compound	symmetry	system	functional	result
ordered Ga₀.₈₇₅Al₀.₁₂₅As	#216	Ir incorporated on the Ga sublattice, alloy with ordered site occupancy, 4a crystallographic site with 4 adjacent arsenic atoms, 2.46 Å away on average	DFT (r2SCAN)	minimum Ir–As interatomic distance in charge state -1 2.37 Å; Δr(Ir) from the lattice site, q = -1 0.12 Å
ordered AlSb₀.₇₅As₀.₂₅	#215	Ir incorporated on the Al sublattice, atomically ordered alloy	DD-RSH-CAM	minimum Ir–As interatomic distance in charge state +1 2.42 Å; Δr(Ir) from the lattice site, q = +1 0.16 Å; minimum Ir–As interatomic distance in charge state 0 2.43 Å; Δr(Ir) from the lattice site, q = 0 0.27 Å; minimum Ir–As interatomic distance in charge state -1 2.43 Å; Δr(Ir) from the lattice site, q = -1 0.25 Å